* SiMe3(NHSiMe3) adsorbed on Ge(100)-(2×1), with one H on each dimer atom, molecular adsorption, coverage 0.78 nm⁻²: RPBE-D3//r2SCAN+rVV10 (remark: not checked against measurements) binding energy to the surface (negative if bound) -0.48 eV
* oxygen vacancy (V_O) in amorphous indium gallium oxide with In:Ga = 1:5, model 4 (180 atoms/cell): HISS + transition-state theory with r2SCAN prefactors (remark: a learned potential made the glass; not checked against measurements; corrected for the glass's own relaxation) activation energy of diffusion for the defect in the +2 charge state, 100–400 °C 1.44 eV, log10 D0 (cm²/s), q = +2, 100–400 °C -0.6
* 2H-molybdenum(IV) selenide (P6₃/mmc, No. 194), Zn_Mo, growth conditions chosen to minimise the dopant's formation energy, chemical potentials of -1.66 eV (Zn) and -2.27 eV (Mo) referenced to the elements: r2SCAN+rVV10 with HSE06 band edges (remark: a lower state may be missing; not checked against measurements) charge-state -3 formation energy (EF at the VB maximum) 6.63 eV
* amorphous Si3N4 with 4.3 NH2 and 4.3 NH per nm², carrying the product of N-H* + Ru(C6H6)(chd) → N-Ru(C6H6)(chd·H)*, reaction Ru(C6H6)(chd·H)* + H2 → Ru(chd·H)(H2)* + C6H6 (with the co-reactant's H-H bond parted), 1.16 nm² cell, gas at 10 Pa: transition-state theory on optB88-vdW//r2SCAN+rVV10 (remark: not checked against measurements; its edge-sharing tetrahedra may be unusually reactive; one patch of a glass that a learned potential made; the precursor's own reaction is doubtful; the slab has a lower form) Ea for desorption of the gaseous product (Arrhenius, 250 °C) 0.93 eV, log10 of the rate coefficient for desorption of the gaseous product in s⁻¹ at 250 °C 7.3
* the first transition state in the aqueous cleavage of the Si-O bond of Si(OH)3-OSn(OH)3 (a cluster model of a silicate of Sn) by acid hydrolysis with H3O⁺, 3 further explicit waters, etchant at 1 mol/L, associative path; at this point: Si-O forms: B3LYP-D4/C-PCM r(Si–O_leaving) 1.736 Å, magnitude of the unstable-mode frequency 119 cm-1, forming Si–O bond distance 2.260 Å, angle between the forming bond and the leaving-group bond 177 deg
* amorphous SiO2 with 4.1 OH per nm², reaction O-SiMe2(NMe2)* + H2O → O-SiMe2(OH)* + HNMe2 (co-reactant's ligand exchange; following O-H* + SiMe2(NMe2)2 → O-SiMe2(NMe2)* + HNMe2; the grafted Si is bonded to one O of the surface), 1.45 nm² cell: r2SCAN+rVV10 (remark: one patch of a glass that a learned potential made; the saddle covers only a later part of the step) ΔE_ZPE of the intrinsic activation barrier (adsorbed state → TS) 0.07 eV, ΔE_ZPE of the TS with respect to the separated reactants 0.19 eV
* freestanding ZrO₂ membrane with (1̄11) faces and 6 cation layers, derived from the monoclinic P21/c polymorph, bare, doped with 1 Al for Zr and 1 interstitial H per 44 Å² cell, dopants in the middle layers: r2SCAN+rVV10 (remark: not checked against measurements) site-averaged aluminum effective coordination number 5.7, mean Al bond distance 1.944 Å, average Bader effective charge of Al 2.52 e, minimum Al–H distance 2.24 Å, avg. bond-vector change (far from dopants) 0.05 Å
* a shorted capacitor of tetragonal (P4mm) BaTiO3 (001) between Pt(001) electrodes, 13 cation planes thick, ending in TiO2, fcc Pt strained to fit the film, abrupt single-domain model: TASK on r2SCAN+rVV10 geometries (remark: the same calculation in HSE06 missed its lab check; carriers spilled into the film in r2SCAN+rVV10, so barriers and fields reflect a pinned band edge, not the interface) electron SBH at the interface on the tail side of the polarization vector 0.34 eV, electron SBH at the interface on the head side of the polarization vector -0.30 eV, Schottky barrier for holes ΦBp (P away from the contact) 2.26 eV, hole barrier Φh at the interface with positive bound polarization charge 2.90 eV